Crystal  Space group  Functional  Remark  Onset of direct absorption at 1 per μm [eV]  Theoretical onset above band gap [eV]  Onset of direct absorption at 10 per μm [eV]  Direct absorption at 589 nm [per μm]  Efficiency of an ideal solar cell 0.5 μm thick by direct absorption [%]
Mn2O8P2Sr  R-3, no. 148  r2SCAN+U shifted to the HSE06 gap  -  6.03  0.33  6.31  0.00  0.0
BaNd2In2O7  P42/mnm  r2SCAN shifted to the HSE06 gap  4f levels left out  4.59  0.56  5.27  0.00  0.0
CH8N4O4S  P-1, no. 2  r2SCAN+rVV10 shifted to the HSE06 gap  -  7.07  0.06  7.08  0.00  0.0
BiMoNaO8W  I-4, no. 82  r2SCAN shifted to the HSE06 gap + SOC  -  3.93  0.53  3.95  0.00  0.0
Br6KNaU  P-31c, no. 163  r2SCAN+U shifted to the HSE06 gap  -  4.00  0.84  4.13  0.00  0.4
CsH4F5  I41/a  r2SCAN shifted to the HSE06 gap  -  9.79  0.23  10.48  0.00  0.0
C14H11DyN2O11  P-1, no. 2  r2SCAN+rVV10 shifted to the HSE06 gap  4f levels left out  3.93  0.08  4.03  0.00  0.1
BrO2Pa  Cmcm, no. 63  r2SCAN+rVV10 shifted to the HSE06 gap  -  4.03  0.19  4.17  0.00  0.0
CrMgO12P4  C2/c, no. 15  r2SCAN+U shifted to the HSE06 gap  -  3.95  0.24  9.03  0.00  0.1
O7P2Pt  P-1, no. 2  r2SCAN shifted to the HSE06 gap  -  3.65  0.31  4.20  0.00  0.7
Br5CuMgNa2  Cmc21, no. 36  r2SCAN+rVV10 shifted to the HSE06 gap  -  3.87  0.52  5.47  0.00  0.8
CsKHgBr4  P21/m  r2SCAN+rVV10 shifted to the HSE06 gap  -  3.50  0.03  3.95  0.00  1.2
O3RbReS  P21/c, no. 14  r2SCAN shifted to the HSE06 gap  -  3.87  0.00  3.97  0.00  0.1
C6H4N2O2S3  P21/c, no. 14  r2SCAN+rVV10 shifted to the HSE06 gap  -  4.16  0.06  4.19  0.00  0.0
HLi4N  I41/a, no. 88  r2SCAN shifted to the HSE06 gap  -  3.42  0.41  3.57  0.00  1.4
NdO4V  I41/amd, no. 141  r2SCAN shifted to the HSE06 gap  4f levels left out  4.82  0.30  5.23  0.00  0.0
N3O9Tm  P21/c, no. 14  r2SCAN+rVV10 shifted to the HSE06 gap  4f levels left out  5.52  0.16  6.14  0.00  0.0
InV3O9  C2/c  r2SCAN shifted to the HSE06 gap  -  4.30  0.09  4.45  0.00  0.0
As4O9Y2  P-1, no. 2  r2SCAN shifted to the HSE06 gap  -  4.55  0.17  5.04  0.00  0.0
ZnP4O11  P-1  r2SCAN shifted to the HSE06 gap  -  7.87  0.97  8.94  0.00  0.0
Cs2F6Ti  P-3m1, no. 164  r2SCAN shifted to the HSE06 gap  -  7.23  0.02  7.43  0.00  0.0
C4FeK2O4  Fddd, no. 70  r2SCAN shifted to the HSE06 gap  -  4.69  0.05  4.71  0.00  0.0
Tl2Zn(H2P2O7)2·2H2O  P-1, no. 2  r2SCAN shifted to the HSE06 gap  -  6.44  0.06  6.59  0.00  0.0
ThSn2O6  C2/m  r2SCAN shifted to the HSE06 gap  -  4.77  0.21  5.76  0.00  0.0
C15H11F2NO  P-1, no. 2  r2SCAN+rVV10 shifted to the HSE06 gap  -  3.32  0.05  3.48  0.00  1.9
AsF3GaH2O4Rb  C2/c, no. 15  r2SCAN shifted to the HSE06 gap  -  7.06  0.45  7.65  0.00  0.0
C16H14CoN2O5  P-1, no. 2  r2SCAN+rVV10 shifted to the HSE06 gap  -  3.26  0.03  3.34  0.00  2.4
C8H12O3  P-1, no. 2  r2SCAN+rVV10 shifted to the HSE06 gap  -  6.70  0.01  7.64  0.00  0.0
ordered Cs0.5K0.375Na0.125Br  R-3m, no. 166  r2SCAN+rVV10 shifted to the HSE06 gap  -  5.44  0.04  6.23  0.00  0.0
ordered Rb0.5K0.5BaBr3  R3, no. 146  r2SCAN+rVV10 shifted to the HSE06 gap  -  5.79  0.06  6.52  0.00  0.0
KEr(SeO4)2  P-3  r2SCAN shifted to the HSE06 gap  4f levels left out  6.65  0.60  7.12  0.00  0.0
Na3B3O4(OH)4  Cc  r2SCAN shifted to the HSE06 gap  -  7.02  0.35  8.27  0.00  0.0